| formula | space group | system | method | remark | result | measured |
|---|---|---|---|---|---|---|
| HfO₂ | P4₂/nmc, #137 | (001) biaxial strain, ε = +4.5% | AM05 | - | CBM effective mass 0.69 m_e | - |
| SnCdF₄ | R-3m, #166 | - | PBEsol | without LO-TO splitting | maximum zone-center phonon frequency (no LO-TO splitting) 332 cm⁻¹ | - |
| Ti₂Mo₂CN₃ | Imm2, #44 | - | PBEsol | - | first-shell N bond distance (max.) 2.196 Å | - |
| MoB2 | P63/mmc | - | r2SCAN+rVV10 | - | calculated band gap Eg 0.00 eV | MoB2 (hexagonal, P6/mmm): band gap 0 eV (metallic, no gap) |
| TiRhCu2Al8 | P422 | - | RPBE | - | density of states within about 0.4 eV of the Fermi energy 0.477 states/eV per atom | - |
| TiTaNi₂Si₄ | P2/m, #10 | - | PBE | - | atomic volume 13.7 Å³ per atom | - |
| Mg4SSeTe2 | P-42m | +1% biaxial strain in the (001) plane | HSE06@PBE | - | calculated minimum vertical band gap 2.666 eV | - |
| ordered MgZr₀.₅Hf₀.₅O₃ | P4/mmm, #123 | - | r2SCAN | - | calculated band gap Eg 1.40 eV | - |
| SrSnCO | P3m1 | - | PBEsol | - | calculated band gap Eg 0.39 eV | - |
| V3Ga | Cmmm | - | PBE | - | E_form -0.08 eV/atom | - |
| Cu2CoNi | P2/m | - | PBE | - | net spin moment 0.53 μB per atom | - |
| Na₃YBr₆ | Fm-3m, #225 | - | r2SCAN | - | calculated band gap Eg 3.83 eV | - |
| NaNbN₂ | R-3m, #166 | under uniaxial strain of +2% in the [1-100] direction | GLLB-SC | - | calculated minimum vertical band gap 2.458 eV | - |
| Cd₃SeTe₂ | P3m1, #156 | under uniaxial strain of +1% in the [1-100] direction | PET-MAD-S 1.6 (machine-learned potential) | - | atomic volume 33.2 Å³ per atom | - |
| FeCo₃ | P4/mmm, #123 | (001) biaxial strain, ε = +2% | PBEsol | - | relative change in the (001) interplanar spacing -2.585 % | - |
| Ta2SSe3 | R3m | - | LDA | doubtful: it includes the strain energy of another functional's geometry | relative energy E_rel (reference: Pm ordering) -0.437 meV/atom | - |